Computed values

Within HSE06, a neutral Ag-site vacancy (V_Ag) in AgSn₄ intermetallic [C2/m, monoclinic] (30-site supercell) is found to have a near-Fermi-level density of states (DOS, window half-width ≈ 0.4 eV) of 0.391 states/eV per atom. Within LDA, a film with its surfaces parallel to the (001) planes of LuSn₂ intermetallic (t ≈ 8 Å, outermost Lu atoms replaced with Sc) is found to have a near-Fermi-level density of states (DOS, window half-width ≈ 0.2 eV) of 0.554 states/eV per atom. V₃WAl₂C₂ (vanadium tungsten aluminum carbide) [P3m1, trigonal] was studied in r²SCAN, where its a-axis length equals 2.918 Å and its unit-cell parameter c equals 13.22 Å. Cd at the Cu position (Cd_Cu) (next to 8 In and 2 Ni) in NiAgCu₂In₈ intermetallic [C222, orthorhombic] (substituted fraction x = 1/6) was studied in r²SCAN, where its substitutional energy equals 0.5 eV. Within r²SCAN, TaV₂N₃ (tantalum vanadium nitride) [R32, rhombohedral] is found to have a ΔE_f of -1.3 eV/atom. an Ag₂AsSe₃(010) slab [Imm2, orthorhombic] (6.0 Å thin film) was studied in PET-MAD-S 1.6 (machine-learned potential), where its γ_surf equals 0.2 J m⁻². A neutral I vacancy in matlockite-type BaFI [P4/nmm] (24-atom cell, from the pure elements) was studied in r²SCAN, where its formation energy equals 4.0 eV. The (101̄1) face of Ni₂CuSn₄ intermetallic [R3̄m, rhombohedral] (3.6 Å thin film) was studied in GGA-PBEsol, where its near-Fermi-level density of states (DOS, window half-width ≈ 0.2 eV) equals 0.715 states/eV per atom. Within HSE06, the (110) face of Co₃Al intermetallic [Fm3̄m, cubic] (7.9 Å thin film) (remark: doubtful: the cells may be in different spin or electronic states, so their differences needn't come from the stated change) is found to have a total magnetic moment per atom of 1.2 μ_B/atom. Within HSE06, Zr₂BTe [P6₃/mmc, hexagonal] is found to have a near-Fermi-level density of states (DOS, window half-width ≈ 0.4 eV) of 0.362 states/eV per atom. Neutral interstitial H (Hᵢ) in NaSrLaF₆ (sodium strontium lanthanum fluoride) [P3, trigonal] (27-site supercell) was studied in TASK, where its M_tot per cell equals 1 Bohr magnetons. Au substituting for Be in Be2Zn2STe3 [P-4m2] (1 in 8) was studied in rSCAN (remark: doubtful: it includes the strain energy of another functional's geometry), where its substitutional energy equals 1.6 eV. Within PBEsol+D3, Cs₃RbLi₄Si₂O₈ [P1, triclinic] is found to have a calculated band-gap energy of 4.1 eV. Ag at the Rh position (Ag_Rh) in Y₃RhSi₃ (yttrium rhodium silicide) [P1̄, triclinic] (substituted fraction x = 1/4) was studied in r²SCAN+SOC (remark: doubtful: it includes the strain energy of another functional's geometry), where its substitutional energy equals 1.8 eV. Al₃PAsSb [C222₁, orthorhombic] was studied in HSE06, where its calculated widest gap in the density of states around E_F equals 1.839 eV and its calculated energy gap between occupied and unoccupied states equals 1.839 eV. Within vdW-DF2, Rh₂Pt₃ intermetallic [I4/mmm, tetragonal] (remark: doubtful: it includes the strain energy of another functional's geometry) is found to have a ΔE_f of 0.2 eV/atom.